Simulation summary

crystal  space group  theory  me* [m0]
Li2Hg2TeSe  C2/m  r2SCAN  0.24